First-principles data

We ran r2SCAN + spin-orbit coupling on C2H9GeNO [Pnma] and found that its valence spin splitting is 0.00 meV, its valence spin splitting coefficient α is 0.00 eV Å, its conduction spin splitting is 0.00 meV and its conduction spin splitting coefficient α is 0.00 eV Å.